baddeleyite-type HfO2, cobalt interstitial, charge -1, atom: Hf with 7 O at 2.04 to 2.35 Å and 1 Co at 2.57 Å, 2.6 Å from the defect; DFT (r2SCAN); Bader charge of Hf (ground state): 2.49 e; change in the Bader charge of Hf (from the perfect crystal): -0.16 e